{"compound": "SiO2", "space_group": "No. 70", "system": "neutral missing Si atom (VSi), in the silicon-rich limit, using a cell of 36 atoms", "method": "r2SCAN", "remark": "doubtful: it includes the strain energy of another functional's geometry", "formation energy E_f [eV]": 17.2}
{"compound": "PbSn2C3", "space_group": "No. 156", "system": "Al incorporated on the Sn sublattice (AlSn) (site 2 of 2), 1 in every 8 substituted", "method": "LDA", "remark": "doubtful", "net magnetic moment of the simulation cell (spin only) [μB]": 0.221, "maximum site-projected spin moment [μB]": 0.016}
{"compound": "vacancy-ordered double perovskite Rb2SnCl6", "space_group": "Fm-3m", "system": "neutral Cl-on-Sn antisite, 36-atom cell", "method": "PBE+D3(BJ)", "net magnetic moment of the simulation cell (spin only) [μB]": 1, "maximum site-projected spin moment [μB]": 0.406}
{"compound": "Si2CGe", "space_group": "No. 115", "system": "Ga incorporated on the Si sublattice (GaSi), 25% Ga doping", "method": "PBE", "lattice parameter c [angstrom]": 5.387, "avg. dopant–NN distance (2 neighbors) [angstrom]": 2.187, "relative change in mean atomic volume [%]": 1.906}
{"compound": "ScVNi3N5", "space_group": "Amm2", "method": "PBEsol", "volume [Å3/atom]": 14}
{"compound": "RuNi", "space_group": "No. 123", "system": "(110) face, thickness t = 5.4 Å", "method": "SevenNet-l3i5 (machine-learned potential)", "surface energy [J m-2]": 2.3}
{"compound": "HfMoP2", "space_group": "Imm2", "system": "(010) surface, 8.6 Å film", "method": "LDA", "calculated bandgap [eV]": 0.0}
{"compound": "LaB5P", "space_group": "No. 99", "system": "(110) face, thickness t = 8.9 Å", "method": "revPBE", "density of states within about 0.2 eV of the Fermi energy [states/eV per atom]": 0.294}
{"compound": "ScAlN2", "space_group": "R-3m", "method": "PBE", "lattice parameter a [angstrom]": 3.057, "lattice parameter c [angstrom]": 14.82, "density [g cm⁻³]": 4.149, "⟨dNN⟩ [angstrom]": 2.128, "Sc–neighbour distance averaged over the 6 closest atoms [angstrom]": 2.212}
{"compound": "TiNb2N3", "space_group": "No. 63", "method": "vdW-DF", "density of states within about 0.4 eV of the Fermi energy [states/eV per atom]": 0.388}
{"compound": "chalcopyrite CuInSe2", "space_group": "No. 122", "system": "(110) face, thickness t = 6.1 Å", "method": "LDA", "remark": "doubtful: it includes the strain energy of another functional's geometry", "surface energy [J m-2]": 0.5}
{"compound": "In5NAs4", "space_group": "R3m", "system": "(11-20) surface, 6.3 Å film", "method": "LDA", "CBM depth below vacuum [eV]": 4.6}
{"compound": "NbAs2", "space_group": "C2/m", "system": "(100) surface, 16.4 Å film", "method": "PET-OMat-S+D3(BJ) (machine-learned potential)", "surface energy [J m-2]": 1.7}
{"compound": "α-quartz GeO2", "space_group": "No. 152", "system": "(0001) face, thickness t = 7.7 Å", "method": "HSE06", "calculated minimum direct band gap [eV]": 4.267, "expt.": "bulk GeO2 (hexagonal, quartz type, P3121): band gap 6.6 eV"}
{"compound": "Hf2Pt2Se3S5", "system": "2D slab", "method": "HSE06", "remark": "doubtful: it includes the strain energy of another functional's geometry", "E_mix (reference: HfPtSe4 and HfPtS4 sheets of the same type) [meV/atom]": -20.61}
{"compound": "WCrAl10", "space_group": "No. 149", "system": "Ge incorporated on the Al sublattice (GeAl) (site 2 of 5), 1 in every 30 substituted", "method": "r2SCAN", "substitution energy [eV]": 1.0}